When C2/m β-Ga2O3 with 2.78% F-for-O substitution (1.6×10²¹ dopants per cm³) (periodic array of neutral dopants, site beside 3 Ga (1 of them tetrahedral), at the undoped r2SCAN lattice, site symmetry m, no spin-orbit coupling) is calculated with r²SCAN (remark: the same calculation in HSE06 missed its lab check; another form is close in energy, and other methods may prefer it), the theoretical E_g(charged) − E_g(neutral) for the undoped host with as many extra electrons in jellium is -0.020 eV, the optical gap widening in a charged cell of the undoped host with as many extra electrons and a uniform positive background is 1.356 eV, the optical effective mass for the same electron doping modelled by a uniform neutralising background instead of dopants is 0.483 m_e and the Drude plasma frequency of the pristine host with the same electron concentration and a uniform compensating background is 2.13 eV.